Calculated properties

TASK on r²SCAN geometries predicts that cubic SrTiO3 (Pm-3m) with F at 4.17% of the O positions and a dopant density of 2.1 × 10²¹ /cm³ (neutral dopants in a periodic supercell, undoped r2SCAN lattice parameters, without SOC) (remark: not checked against measurements; forms that distort the whole host were lower) has a shift on doping of the fourth-lowest level into which the valence band edge splits of 0.005 eV and a spectral weight of the fourth-lowest level into which the valence band edge splits of 33 %.